{"compound": "iron ruthenium phosphide (FeRuP)", "space_group": "#62", "method": "r2SCAN", "theoretical electronic band gap [eV]": 0.0}
{"compound": "C24H28O11S2", "space_group": "#5", "method": "HSE06", "theoretical electronic band gap [eV]": 5.1}
{"compound": "C7H4Ag3O5P", "space_group": "#14", "method": "HSE06", "theoretical electronic band gap [eV]": 3.1}
{"compound": "C26H26N2S4", "space_group": "#1", "method": "HSE06", "theoretical electronic band gap [eV]": 2.1}
{"compound": "Rb2PtC4N4", "space_group": "#74", "method": "HSE06", "theoretical electronic band gap [eV]": 3.5}
{"compound": "Mg3MnI8", "space_group": "R-3m", "method": "HSE06", "theoretical electronic band gap [eV]": 3.8}
{"compound": "Na2CdPuSe4", "space_group": "P2/m", "method": "HSE06", "theoretical electronic band gap [eV]": 1.0}
{"compound": "C10H9BrN2O3", "space_group": "#2", "method": "HSE06", "theoretical electronic band gap [eV]": 2.9}